Simulation summary

gaseous SiEt2, name: diethylsilicon; G0W0@ωB97X-D3(BJ)//ωB97X-D3(BJ); binding energy of occupied level 7 (counted from the highest, with levels of like energy grouped) 14.8 eV; binding energy of occupied level 8 (counted from the highest, with levels of like energy grouped) 15.3 eV; binding energy of occupied level 9 (counted from the highest, with levels of like energy grouped) 15.7 eV; binding energy of occupied level 10 (counted from the highest, with levels of like energy grouped) 19.9 eV
gaseous MoCl(OMe), name: chloro(methoxo)molybdenum; G0W0@ωB97X-D3(BJ)//ωB97X-D3(BJ) (remark: not checked against measurements); binding energy of occupied level 7 (counted from the highest, with levels of like energy grouped) 11.5 eV; binding energy of occupied level 8 (counted from the highest, with levels of like energy grouped) 11.8 eV; binding energy of occupied level 9 (counted from the highest, with levels of like energy grouped) 12.1 eV; binding energy of occupied level 10 (counted from the highest, with levels of like energy grouped) 12.3 eV; binding energy of occupied level 11 (counted from the highest, with levels of like energy grouped) 12.7 eV; binding energy of occupied level 12 (counted from the highest, with levels of like energy grouped) 15.5 eV
gaseous InMeEt, name: ethyl(methyl)indium; G0W0@ωB97X-D3(BJ)//ωB97X-D3(BJ) (remark: not checked against measurements); binding energy of occupied level 7 (counted from the highest, with levels of like energy grouped) 12.8 eV; binding energy of occupied level 8 (counted from the highest, with levels of like energy grouped) 13.6 eV; binding energy of occupied level 9 (counted from the highest, with levels of like energy grouped) 14.6 eV; binding energy of occupied level 10 (counted from the highest, with levels of like energy grouped) 15.1 eV; binding energy of occupied level 11 (counted from the highest, with levels of like energy grouped) 19.8 eV; binding energy of occupied level 12 (counted from the highest, with levels of like energy grouped) 21.4 eV
gaseous FeOBr2, name: dibromooxoiron; G0W0@ωB97X-D3(BJ)//ωB97X-D3(BJ) (remark: not checked against measurements); binding energy of occupied level 7 (counted from the highest, with levels of like energy grouped) 11.5 eV; binding energy of occupied level 8 (counted from the highest, with levels of like energy grouped) 11.6 eV; binding energy of occupied level 9 (counted from the highest, with levels of like energy grouped) 11.6 eV; binding energy of occupied level 10 (counted from the highest, with levels of like energy grouped) 12.3 eV; binding energy of occupied level 11 (counted from the highest, with levels of like energy grouped) 12.6 eV; binding energy of occupied level 12 (counted from the highest, with levels of like energy grouped) 13.0 eV
gaseous GeCl3(StBu), name: (tert-butanethiolato)trichlorogermane; G0W0@ωB97X-D3(BJ)//ωB97X-D3(BJ); binding energy of occupied level 7 (counted from the highest, with levels of like energy grouped) 14.2 eV; binding energy of occupied level 8 (counted from the highest, with levels of like energy grouped) 14.5 eV; binding energy of occupied level 9 (counted from the highest, with levels of like energy grouped) 15.8 eV; binding energy of occupied level 10 (counted from the highest, with levels of like energy grouped) 16.1 eV; binding energy of occupied level 11 (counted from the highest, with levels of like energy grouped) 17.5 eV; binding energy of occupied level 12 (counted from the highest, with levels of like energy grouped) 18.8 eV
gaseous YH(vinyl)2, name: hydridodivinylyttrium; G0W0@ωB97X-D3(BJ)//ωB97X-D3(BJ) (remark: not checked against measurements); binding energy of occupied level 7 (counted from the highest, with levels of like energy grouped) 18.8 eV; binding energy of occupied level 8 (counted from the highest, with levels of like energy grouped) 24.0 eV; binding energy of occupied level 9 (counted from the highest, with levels of like energy grouped) 31.9 eV; binding energy of occupied level 10 (counted from the highest, with levels of like energy grouped) 32.6 eV
gaseous V(NH2)2, name: diamidovanadium; G0W0@ωB97X-D3(BJ)//ωB97X-D3(BJ) (remark: not checked against measurements); binding energy of occupied level 7 (counted from the highest, with levels of like energy grouped) 13.3 eV; binding energy of occupied level 8 (counted from the highest, with levels of like energy grouped) 15.6 eV; binding energy of occupied level 9 (counted from the highest, with levels of like energy grouped) 25.3 eV
gaseous Ti(OMe)2, name: dimethoxotitanium; G0W0@ωB97X-D3(BJ)//ωB97X-D3(BJ) (remark: not checked against measurements); binding energy of occupied level 7 (counted from the highest, with levels of like energy grouped) 15.6 eV; binding energy of occupied level 8 (counted from the highest, with levels of like energy grouped) 21.7 eV; binding energy of occupied level 9 (counted from the highest, with levels of like energy grouped) 29.8 eV
gaseous Hf(NMe2)(OEt), name: (dimethylamido)(ethoxo)hafnium; G0W0@ωB97X-D3(BJ)//ωB97X-D3(BJ) (remark: not checked against measurements); binding energy of occupied level 7 (counted from the highest, with levels of like energy grouped) 14.0 eV; binding energy of occupied level 8 (counted from the highest, with levels of like energy grouped) 14.5 eV; binding energy of occupied level 9 (counted from the highest, with levels of like energy grouped) 15.2 eV; binding energy of occupied level 10 (counted from the highest, with levels of like energy grouped) 15.5 eV; binding energy of occupied level 11 (counted from the highest, with levels of like energy grouped) 15.7 eV; binding energy of occupied level 12 (counted from the highest, with levels of like energy grouped) 16.1 eV
gaseous BMeCl2, name: dichloro(methyl)borane; G0W0@ωB97X-D3(BJ)//ωB97X-D3(BJ); binding energy of occupied level 7 (counted from the highest, with levels of like energy grouped) 15.0 eV; binding energy of occupied level 8 (counted from the highest, with levels of like energy grouped) 15.6 eV; binding energy of occupied level 9 (counted from the highest, with levels of like energy grouped) 17.1 eV
gaseous Mo(CO)4(NMe3), name: tetracarbonyl(trimethylamine)molybdenum; G0W0@ωB97X-D3(BJ)//ωB97X-D3(BJ) (remark: not checked against measurements); binding energy of occupied level 7 (counted from the highest, with levels of like energy grouped) 14.2 eV; binding energy of occupied level 8 (counted from the highest, with levels of like energy grouped) 14.5 eV; binding energy of occupied level 9 (counted from the highest, with levels of like energy grouped) 14.5 eV; binding energy of occupied level 10 (counted from the highest, with levels of like energy grouped) 15.1 eV; binding energy of occupied level 11 (counted from the highest, with levels of like energy grouped) 15.2 eV; binding energy of occupied level 12 (counted from the highest, with levels of like energy grouped) 15.3 eV
gaseous Rh(Me-amd)2, name: bis(N,N'-dimethylacetamidinato)rhodium; G0W0@ωB97X-D3(BJ)//ωB97X-D3(BJ) (remark: not checked against measurements); binding energy of occupied level 7 (counted from the highest, with levels of like energy grouped) 7.5 eV; binding energy of occupied level 8 (counted from the highest, with levels of like energy grouped) 7.9 eV; binding energy of occupied level 9 (counted from the highest, with levels of like energy grouped) 7.9 eV; binding energy of occupied level 10 (counted from the highest, with levels of like energy grouped) 8.3 eV; binding energy of occupied level 11 (counted from the highest, with levels of like energy grouped) 9.3 eV; binding energy of occupied level 12 (counted from the highest, with levels of like energy grouped) 9.4 eV
gaseous AlCl(NiPr2), name: chloro(diisopropylamido)aluminium; G0W0@ωB97X-D3(BJ)//ωB97X-D3(BJ) (remark: not checked against measurements); binding energy of occupied level 7 (counted from the highest, with levels of like energy grouped) 12.1 eV; binding energy of occupied level 8 (counted from the highest, with levels of like energy grouped) 12.7 eV; binding energy of occupied level 9 (counted from the highest, with levels of like energy grouped) 13.2 eV; binding energy of occupied level 10 (counted from the highest, with levels of like energy grouped) 13.7 eV; binding energy of occupied level 11 (counted from the highest, with levels of like energy grouped) 14.0 eV; binding energy of occupied level 12 (counted from the highest, with levels of like energy grouped) 14.3 eV
gaseous Si(OH)(OMe)2, name: hydroxodimethoxosilicon; G0W0@ωB97X-D3(BJ)//ωB97X-D3(BJ) (remark: not checked against measurements); binding energy of occupied level 7 (counted from the highest, with levels of like energy grouped) 13.7 eV; binding energy of occupied level 8 (counted from the highest, with levels of like energy grouped) 14.1 eV; binding energy of occupied level 9 (counted from the highest, with levels of like energy grouped) 15.3 eV; binding energy of occupied level 10 (counted from the highest, with levels of like energy grouped) 15.6 eV; binding energy of occupied level 11 (counted from the highest, with levels of like energy grouped) 15.7 eV; binding energy of occupied level 12 (counted from the highest, with levels of like energy grouped) 16.0 eV
gaseous RhS, name: rhodium monosulfide; G0W0@ωB97X-D3(BJ)//ωB97X-D3(BJ) (remark: not checked against measurements); binding energy of occupied level 7 (counted from the highest, with levels of like energy grouped) 11.7 eV; binding energy of occupied level 8 (counted from the highest, with levels of like energy grouped) 12.3 eV; binding energy of occupied level 9 (counted from the highest, with levels of like energy grouped) 19.7 eV; binding energy of occupied level 10 (counted from the highest, with levels of like energy grouped) 21.2 eV
gaseous ReI5, name: rhenium pentaiodide; G0W0@ωB97X-D3(BJ)//ωB97X-D3(BJ) (remark: not checked against measurements); binding energy of occupied level 7 (counted from the highest, with levels of like energy grouped) 9.9 eV; binding energy of occupied level 8 (counted from the highest, with levels of like energy grouped) 11.1 eV; binding energy of occupied level 9 (counted from the highest, with levels of like energy grouped) 11.7 eV; binding energy of occupied level 10 (counted from the highest, with levels of like energy grouped) 12.0 eV; binding energy of occupied level 11 (counted from the highest, with levels of like energy grouped) 12.4 eV; binding energy of occupied level 12 (counted from the highest, with levels of like energy grouped) 12.5 eV
gaseous BCl(NMe2), name: chloro(dimethylamido)boron; G0W0@ωB97X-D3(BJ)//ωB97X-D3(BJ) (remark: not checked against measurements); binding energy of occupied level 7 (counted from the highest, with levels of like energy grouped) 14.6 eV; binding energy of occupied level 8 (counted from the highest, with levels of like energy grouped) 14.9 eV; binding energy of occupied level 9 (counted from the highest, with levels of like energy grouped) 15.3 eV; binding energy of occupied level 10 (counted from the highest, with levels of like energy grouped) 16.1 eV; binding energy of occupied level 11 (counted from the highest, with levels of like energy grouped) 16.3 eV; binding energy of occupied level 12 (counted from the highest, with levels of like energy grouped) 17.6 eV
gaseous MnCl2, name: manganese dichloride; G0W0@ωB97X-D3(BJ)//ωB97X-D3(BJ) (remark: not checked against measurements); binding energy of occupied level 7 (counted from the highest, with levels of like energy grouped) 13.6 eV; binding energy of occupied level 8 (counted from the highest, with levels of like energy grouped) 14.4 eV; binding energy of occupied level 9 (counted from the highest, with levels of like energy grouped) 14.6 eV; binding energy of occupied level 10 (counted from the highest, with levels of like energy grouped) 15.0 eV; binding energy of occupied level 11 (counted from the highest, with levels of like energy grouped) 24.4 eV
gaseous MoOCl(OiPr), name: chloro(isopropoxo)oxomolybdenum; G0W0@ωB97X-D3(BJ)//ωB97X-D3(BJ) (remark: not checked against measurements); binding energy of occupied level 7 (counted from the highest, with levels of like energy grouped) 11.6 eV; binding energy of occupied level 8 (counted from the highest, with levels of like energy grouped) 12.3 eV; binding energy of occupied level 9 (counted from the highest, with levels of like energy grouped) 12.4 eV; binding energy of occupied level 10 (counted from the highest, with levels of like energy grouped) 13.4 eV; binding energy of occupied level 11 (counted from the highest, with levels of like energy grouped) 13.4 eV; binding energy of occupied level 12 (counted from the highest, with levels of like energy grouped) 13.4 eV
gaseous TaCl5(NMe3), name: pentachloro(trimethylamine)tantalum; G0W0@ωB97X-D3(BJ)//ωB97X-D3(BJ) (remark: not checked against measurements); binding energy of occupied level 7 (counted from the highest, with levels of like energy grouped) 12.5 eV; binding energy of occupied level 8 (counted from the highest, with levels of like energy grouped) 13.0 eV; binding energy of occupied level 9 (counted from the highest, with levels of like energy grouped) 13.4 eV; binding energy of occupied level 10 (counted from the highest, with levels of like energy grouped) 13.8 eV; binding energy of occupied level 11 (counted from the highest, with levels of like energy grouped) 13.9 eV; binding energy of occupied level 12 (counted from the highest, with levels of like energy grouped) 14.2 eV
gaseous BClI, name: chloroiodoboron; G0W0@ωB97X-D3(BJ)//ωB97X-D3(BJ) (remark: not checked against measurements); binding energy of occupied level 7 (counted from the highest, with levels of like energy grouped) 14.0 eV; binding energy of occupied level 8 (counted from the highest, with levels of like energy grouped) 16.6 eV; binding energy of occupied level 9 (counted from the highest, with levels of like energy grouped) 17.0 eV; binding energy of occupied level 10 (counted from the highest, with levels of like energy grouped) 22.0 eV; binding energy of occupied level 11 (counted from the highest, with levels of like energy grouped) 26.6 eV
gaseous NF, name: nitrogen monofluoride; G0W0@ωB97X-D3(BJ)//ωB97X-D3(BJ) (remark: not checked against measurements); binding energy of occupied level 7 (counted from the highest, with levels of like energy grouped) 26.3 eV; binding energy of occupied level 8 (counted from the highest, with levels of like energy grouped) 40.4 eV; binding energy of occupied level 9 (counted from the highest, with levels of like energy grouped) 41.9 eV
gaseous Ge(NMe2)4, name: tetrakis(dimethylamino)germane; G0W0@ωB97X-D3(BJ)//ωB97X-D3(BJ); binding energy of occupied level 7 (counted from the highest, with levels of like energy grouped) 13.6 eV; binding energy of occupied level 8 (counted from the highest, with levels of like energy grouped) 13.8 eV; binding energy of occupied level 9 (counted from the highest, with levels of like energy grouped) 14.6 eV; binding energy of occupied level 10 (counted from the highest, with levels of like energy grouped) 15.0 eV; binding energy of occupied level 11 (counted from the highest, with levels of like energy grouped) 15.1 eV; binding energy of occupied level 12 (counted from the highest, with levels of like energy grouped) 15.8 eV
gaseous Sn(NH2), name: amidotin; G0W0@ωB97X-D3(BJ)//ωB97X-D3(BJ) (remark: not checked against measurements); binding energy of occupied level 7 (counted from the highest, with levels of like energy grouped) 16.2 eV; binding energy of occupied level 8 (counted from the highest, with levels of like energy grouped) 25.9 eV